Simulation summary

Task: estimate the transition-state theory on optB88-vdW//r2SCAN+rVV10 (no better than guessing on published processes) result for the initial uptake of HfCl4 with no inhibitor on clean (111) surface of platinum in comparison with amorphous SiO2 bearing 4.1 OH per square nanometer (precursor partial pressure 10 Pa) (remark: r2SCAN+rVV10 missed its lab check on sticking probabilities; first steps on ideal surfaces, not a film's selectivity; one patch of a glass that a learned potential made; the slab has a lower form; this approach missed its lab check on selectivity; uptake on Pt(111) may be too high).
Answer: log10 of the uptake rate on Pt(111) over that on SiO2 (150 °C) -0.3